Computed values

## HgZnSi2As3P (Pc)
r2SCANh results
optical permittivity ε_opt: 10.94
wavenumber of the lowest optical phonon at the Γ point: 40 cm^-1
max. Gamma-point phonon frequency (incl. LO/TO splitting): 495 cm^-1

## CuNiO2 (copper nickel oxide) (Cmmm), carriers: holes
HSE06 results
remark: without spin-orbit coupling
HSE06 hole effective mass along the lightest direction: 0.46 m_0
maximum effective mass of holes over all directions with the HSE06 hybrid functional: 2.17 m_0
HSE06 hole DOS mass: 1.77 m_0
assured hole density-of-states effective mass (HSE06): 1.15 m_0
hole Fermi surface complexity factor (HSE06): 2.8
assured HSE06 complexity factor for holes: 1.5